Simulation summary

| Compound | System | Theory | Remark | net W deposition per ALD cycle at 200 °C [atoms/nm²] |
|---|---|---|---|---|
| three-step thermal ALD of W on the W(110) surface with sequential WOF₄, CH₃CH₂I and H₂ exposures | doses: 10 Pa for 2 s then 100 Pa for 10 s then 100 Pa for 10 s, with 5 s purges | a mean-field microkinetic model on optB88-vdW//rev-vdW-DF2 (worse than guessing on published processes) | this model missed its lab check; saturation is unsure, as dense layers rebuild the surface; no growth of W, with solid WC favoured; that may be false, as this functional puts deposition too far uphill; the outcome rests on a by-product's vapour pressure, which is very unsure | 0.00 |